r2SCAN+rVV10 run on lithium phosphinate in C2/m finished: formation energy = -1.49 eV per atom
DFT (r2SCAN) run on WRe in Pm-3m finished: density = 20.03 g/cm³, energy above competing phases = 75 meV/atom, cohesive energy = 7.69 eV/atom, states at Fermi level = 0.78 per eV per atom
an optimally tuned hybrid with spin-orbit coupling run on chalcopyrite GaAlAs2 finished: theoretical band gap = 2.13 eV
r2SCAN+rVV10 run on Cs2CuB2O5 in Cc finished: volume = 15.5 Å³ per atom